DFT results

When FeP3N6 (C2) is calculated with r2SCAN+rVV10, the average volume per atom is 11.2 Å³/atom.